Calculated properties

Formula; Space group; Functional; Result
Li2YS2; P-3m1; r2SCAN+rVV10, from the optical spectrum; free-carrier plasma energy 3.90 eV
BaBr5Sc; C2/c; r2SCAN+rVV10; cell volume per atom 31 Å3/atom
Bi3La2Te2Y; I4/mmm; PBEsol; "ρph(300 K) along the most conductive axis 14.83 micro-ohm cm; electrical resistivity anisotropy ratio (max/min) 4.72; phonon-limited electrical resistivity at 77 K from the Ziman formula 4.23 micro-ohm cm; temperature coefficient of the phonon-limited resistivity at 300 K 0.34 % per K; τ_Drude(300 K) 13.0 fs; ħω_p (PBEsol) 4.33 eV"
Sc2WN4; Fd-3m; HSE06; calculated minimum direct energy gap 2.00 eV
SrSnP; P4/nmm; r2SCAN; net spin moment 0.0 μB/atom
AsRaS3; C2/m; r2SCAN+rVV10; "dn_avg/dP 56.16 10⁻³ per GPa; maximum M2 (longitudinal acoustic mode) 221.6 10⁻¹⁵ s³/kg; largest Brillouin scattering figure of merit n⁷p²/ρv 2059 10⁻⁹ m² s/kg"
P2ThZn; P3m1; r2SCAN; formation energy from the elements -0.9 eV/atom
B3O8SiY; P2_12_12_1; HSE06; calculated VBM–CBM gap 7.4 eV